{"compound": "gaseous Cr(PF3)⁻", "system": "sextet, anion of: (trifluorophosphine)chromium", "method": "B2GP-PLYP-D3(BJ)//ωB97X-D3(BJ)", "electronic energy of the octet relative to the sextet [eV]": 0.32}
{"compound": "gaseous Mo(PH3)⁻", "system": "sextet, anion of: (phosphine)molybdenum", "method": "ωB97M-V//ωB97X-D3(BJ)", "remark": "the ion is at best metastable", "electronic energy of the octet relative to the sextet [eV]": 0.50}